compound & space group & system & functional & remark & result \\
\hline
Hf$_2$Ir$_2$Sn & P4/mbm & - & r²SCAN & - & iridium electric field gradient (V$_{zz}$) -15.2 ×10²¹ V/m²; EFG asymmetry parameter η at the Ir site 0.37 \\
C$_{15}$H$_{12}$MoN$_2$O$_6$ & P-1 & - & r²SCAN+rVV10 shifted to the HSE06 gap & - & absorption coefficient at 589 nm from direct transitions 8.8 per μm \\
Sc$_3$OsO & Cmcm & 189Os Mössbauer spectrum & r²SCAN & - & electric quadrupole interaction parameter eQV_zz for osmium 10.35 mm/s; osmium electric field gradient (V$_{zz}$) 14.5 ×10²¹ V/m²; EFG asymmetry parameter η at the Os site 0.31 \\
Fe$_{0.65}$B$_{0.28}$Ti$_{0.07}$ amorphous alloy & - & - & r²SCAN & a learned potential made the glass; the density missed its lab check & mean coordination by solid-angle shells 12.020; mean bond length by solid-angle shells 2.44 Å \\
GaVO$_4$ & C2/m & vanadium on the gallium site & DD-RSH-CAM & further charges may be stable & (0/+2) transition level above the valence band 2.25 eV; (0/+2) transition level below the conduction band 2.58 eV; (-1/0) acceptor level above the valence band 3.01 eV; (-1/0) acceptor level below the conduction band 1.81 eV \\
Zr$_{0.51}$Mo$_{0.49}$ amorphous alloy & - & - & r²SCAN & a learned potential made the glass & modulus of elasticity in tension 72.922 GPa \\
Li$_3$Hg$_2$Tl & P4/mmm & - & r²SCAN & - & mercury electric field gradient (V$_{zz}$) 0.97 ×10²¹ V/m²; EFG asymmetry parameter η at the Hg site 0.00; magnitude of the Hg quadrupole coupling constant 9.11 MHz; max. NQR freq. (Hg) 4.55 MHz \\
CaPd$_2$Sn & R-3m & - & r²SCAN & - & VLT (10 nm film) 51 % \\
AgZn2GaSe4 & Pm & - & r²SCAN & - & rms displacement of Ga along the a axis at 298 K 0.109 Å; rms displacement u$_{rms}$ of Ga along [010] at T = 298 K 0.111 Å; rms thermal displacement of Ga atoms parallel to c at 298 K 0.111 Å; rms displacement of Se along the a axis at 298 K 0.107 Å; rms displacement u$_{rms}$ of Se along [010] at T = 298 K 0.130 Å; rms thermal displacement of Se atoms parallel to c at 298 K 0.120 Å \\
AuAlSe$_2$ & P4$_2$/m & - & r²SCAN+rVV10 & - & gold electric field gradient (V$_{zz}$) -49.0 ×10²¹ V/m²; EFG asymmetry parameter η at the Au site 0.19; magnitude of the Au quadrupole coupling constant 648 MHz; max. NQR freq. (Au) 326 MHz \\
Sr$_2$In$_{17}$ & R-3m & - & r²SCAN & - & energy above the hull (EAH) 40 meV per atom \\
2H-MoSe$_2$ & P6$_3$/mmc & - & HSE06 + SOC & - & Seebeck coefficient S (undoped, DOS scattering, 600 K) 556 μV K⁻¹ \\
FeRuAl2 & I4/mmm & - & r²SCAN & - & nearest-neighbour bond length d(Fe–Al) 2.58 Å; nearest-neighbour bond length d(Ru–Al) 2.58 Å \\
Cs$_2$CoMnSe$_4$ & C2/c & - & r²SCAN+rVV10 & - & magnetization M 0.00 μ_B/atom \\
Ni$_6$Rh$_5$Pt & Immm & - & r²SCAN & - & platinum electric field gradient (V$_{zz}$) 2.99 ×10²¹ V/m²; EFG asymmetry parameter η at the Pt site 0.49 \\
SrIrAs$_2$ & R-3m & - & r²SCAN & - & iridium electric field gradient (V$_{zz}$) 9.71 ×10²¹ V/m²; EFG asymmetry parameter η at the Ir site 0.00 \\
Ti$_2$MnCoPt$_2$Ga$_2$ & P-4m2 & - & r²SCAN + SOC & - & magneto-crystalline anisotropy energy density K$_{MCA}$ -1.19 MJ/m³; magnetic anisotropy energy (MAE) -0.43 meV per magnetic atom \\
Ga$_x$Fe$_{1-x}$N (x = 0.25) & F-43m & disordered solid solution & HSE & - & computed VBM–CBM gap 2.07 eV \\
GdNbO4 & I41/a & - & r²SCAN + SOC & - & magneto-crystalline anisotropy energy density K$_{MCA}$ 0.019 MJ/m³; magnetic anisotropy energy (MAE) 0.0093 meV per magnetic atom \\
BaSr$_2$Re$_2$O$_9$ & R-3m & - & r²SCAN & - & magnitude of the Sr quadrupole coupling constant 4.36 MHz; max. NQR freq. (Sr) 0.726 MHz; rhenium electric field gradient (V$_{zz}$) -2.18 ×10²¹ V/m²; EFG asymmetry parameter η at the Re site 0.45; magnitude of the Re quadrupole coupling constant 102 MHz; max. NQR freq. (Re) 29.7 MHz \\
ordered LaPd$_2$Sn$_{1.5}$Si$_{0.5}$ & P-4m2 & - & r²SCAN & - & single-crystal elastic constant C44 8.7 GPa \\
Sc$_2$O$_2$Se & P6$_3$/mmc & - & r²SCAN + SOC & - & Seebeck coefficient S (undoped, DOS scattering, 600 K) 475 μV K⁻¹ \\
IrNb$_4$Se$_{10}$ & P-1 & - & r²SCAN+rVV10 & - & iridium electric field gradient (V$_{zz}$) -12.5 ×10²¹ V/m²; EFG asymmetry parameter η at the Ir site 0.82; magnitude of the Ir quadrupole coupling constant 247 MHz; max. NQR freq. (Ir) 137 MHz \\
HfZrCoCu & Amm2 & - & r²SCAN & - & magnon bandwidth W 239 meV; maximum spin-wave velocity 52 km s⁻¹ \\
La$_2$MgMnO$_6$ & C2/m & - & r²SCAN + SOC & - & m$_L$(Mn) with the spin axis along [0.17 1 0.05] -0.014 μB; m$_L$(Mn) with the spin axis along [0.87 −0.27 1] -0.013 μB \\
amorphous SiO$_2$ covered by Be$_3$Mo & - & - & r²SCAN & a learned potential made the glass & work of separation W$_{sep}$ without relaxation 2.128 J/m^2 \\
Fe4TeSe3 & Amm2 & - & HSE & - & computed min. direct gap 1.91 eV; computed electronic band gap E$_g$ with SOC included 1.88 eV \\
orthorhombic Cu$_2$GeTe$_3$(121)/trigonal GaPO$_4$(10-10) stack & - & - & r²SCAN+rVV10 & - & interfacial dipole -0.68 eV \\
Co$_3$AuSi$_6$ & R-3m & - & r²SCAN & - & gold electric field gradient (V$_{zz}$) -44.2 ×10²¹ V/m²; EFG asymmetry parameter η at the Au site 0.00; magnitude of the Au quadrupole coupling constant 585 MHz; max. NQR freq. (Au) 293 MHz \\
GeS & P2$_1$/m & Al$_\text{Ge}$ & HSE & further charges may be stable; The perfect crystal gains by a distortion that a defect or a carrier set off in another calculation, so it is probably unstable at 0 K, and these numbers are for the undistorted form & (-1/+1) transition level above the valence band 0.24 eV; (-1/+1) transition level below the conduction band 0.23 eV \\
FeP$_3$O$_{11}$ & C2/c & - & r²SCAN+U & - & rms displacement of Fe along the a axis at 298 K 0.090 Å; rms displacement u$_{rms}$ of Fe along [010] at T = 298 K 0.101 Å; rms thermal displacement of Fe atoms parallel to c at 298 K 0.090 Å; rms displacement of P along the a axis at 298 K 0.089 Å; rms displacement u$_{rms}$ of P along [010] at T = 298 K 0.099 Å; rms thermal displacement of P atoms parallel to c at 298 K 0.094 Å \\
HfNbFe$_2$ & P4/mmm & - & r²SCAN + SOC & - & magneto-crystalline anisotropy energy density K$_{MCA}$ 0.16 MJ/m³; magnetic anisotropy energy (MAE) 0.031 meV per magnetic atom \\